DFT results

crystal; symmetry; case; theory; Nb magnetic moment [μ_B]; relaxation volume [Å^3]; shortest Nb-Ta interatomic distance [Å]; shortest Nb-Al interatomic distance [Å]
Ta2AlC; P63/mmc; Nb on Al's site; r²SCAN; 0; 5.3; 2.88; 3.02